Computed values

BiCu2TlCl6 (space group R-3, No. 148) was studied in r²SCAN, where its ΔHf equals -0.91 eV per atom. CrNi7 (space group P4/mmm) was studied in PET-OMat-S (machine-learned potential), where its ΔHf equals 0.01 eV per atom. Within PBEsol, ordered Pt2AgIn0.5Ga0.5 (space group P4/mmm, No. 123) is found to have a ΔHf of -0.31 eV per atom. Within PBEsol, Cr3V3Ge2 (space group R32, No. 155) is found to have a ΔHf of -0.34 eV per atom. CoRu4Mo3 (space group Cmm2, No. 35) was studied in r2SCAN+rVV10, where its ΔHf equals 0.16 eV per atom. Zr3WSe6 (space group R-3) was studied in LDA (remark: doubtful: it includes the strain energy of another functional's geometry), where its ΔHf equals -1.08 eV per atom. Within PBEsol, AlGa5P2As4 (space group Pmm2, No. 25) is found to have a ΔHf of -0.35 eV per atom. Within MS1, Al6BAs7 (space group R3m) (remark: doubtful: it includes the strain energy of another functional's geometry) is found to have a ΔHf of -0.43 eV per atom. TiMoTe4 (space group P-6m2, No. 187) was studied in LAK (remark: doubtful: it includes the strain energy of another functional's geometry), where its ΔHf equals -0.38 eV per atom. SrCa2Ni9 (space group R-3m) was studied in r²SCAN (remark: doubtful: it includes the strain energy of another functional's geometry), where its ΔHf equals -0.06 eV per atom. TaAl2C2 (space group Immm, No. 71) was studied in PET-OMAD-S (machine-learned potential), where its ΔHf equals 0.07 eV per atom. Within r²SCAN, Ni2CuPb (space group Fm-3m) is found to have a ΔHf of 0.19 eV per atom. Within r2SCAN+D3(BJ), ordered InSb0.6As0.4 (space group C2, No. 5) (remark: doubtful: it includes the strain energy of another functional's geometry) is found to have a ΔHf of -0.27 eV per atom. Within TM, WAu5 (space group Cmmm) is found to have a ΔHf of 0.38 eV per atom. MoTaN2 (space group P-6m2, No. 187) was studied in RPA@r2SCAN, where its ΔHf equals -0.73 eV per atom. Within PBEsol, NaYSrSe3 (space group Cmcm, No. 63) is found to have a ΔHf of -1.63 eV per atom. Cu2Ni3Co (space group P3m1, No. 156) was studied in PBEsol, where its ΔHf equals 0.01 eV per atom. Within MS2, ScCsSSe (space group R3m, No. 160) is found to have a ΔHf of -1.80 eV per atom. CoZr2Sb (space group P21/m, No. 11) was studied in HSE06, where its ΔHf equals -0.51 eV per atom. VMo2WO8 (space group P2/m, No. 10) was studied in PBEsol, where its ΔHf equals -2.07 eV per atom. Sc2MgO4 (space group Cmce, No. 64) was studied in r²SCAN, where its ΔHf equals -3.41 eV per atom. Within PBEsol, V3Fe2 (space group P4/mmm) is found to have a ΔHf of -0.15 eV per atom. Within PET-OMat-S (machine-learned potential), Pt5Ni2RuTi2 (space group P4/mmm, No. 123) is found to have a ΔHf of -0.41 eV per atom. Cd5Hg3S8 (space group P3m1) (P3m1 order with 12% unlike pairs) was studied in PET-OMat-S (machine-learned potential), where its ΔHf equals -0.45 eV per atom. ordered Mg0.25Cd0.25Zn0.5O (space group Cmmm, No. 65) was studied in r²SCAN, where its ΔHf equals -1.80 eV per atom. Ga2Mg5La (space group Immm, No. 71) was studied in TM (remark: doubtful: it includes the strain energy of another functional's geometry), where its ΔHf equals -0.26 eV per atom. ordered Zr0.5Hf0.5WC2 (space group C2/m, No. 12) was studied in MACE-MPA-0 (machine-learned potential), where its ΔHf equals -0.47 eV per atom. Within PBEsol, VScB2O6 (space group R-3, No. 148) is found to have a ΔHf of -2.70 eV per atom. Within LDA, Cd4SnSSe4 (space group R3m, No. 160) (remark: doubtful: it includes the strain energy of another functional's geometry) is found to have a ΔHf of -0.53 eV per atom. Within BLYP, Au8Al (space group C2/m) (remark: doubtful: it includes the strain energy of another functional's geometry) is found to have a ΔHf of -0.03 eV per atom. Nb3Ru4Ti (space group I4/mmm) was studied in HSE06, where its ΔHf equals -0.51 eV per atom. Ru2Te3 (space group R-3, No. 148) was studied in optB86b-vdW (remark: doubtful: it includes the strain energy of another functional's geometry), where its ΔHf equals -0.07 eV per atom.